With DD-PBE0 on HSE06 geometries, we obtain for Se on O's site in bixbyite In2O3 (Ia-3) (charge +1, spin 1/2, about C1 symmetry, nucleus: In with 6 O at 2.16 to 2.22 Å, 3.44 Å from the atom with the most spin) (remark: this charge is never the stable one) a quadrupole coupling eQVzz/h of ¹¹⁵In of 170 MHz and a net spin on the atom (in its Voronoi cell) of -0.004 electrons.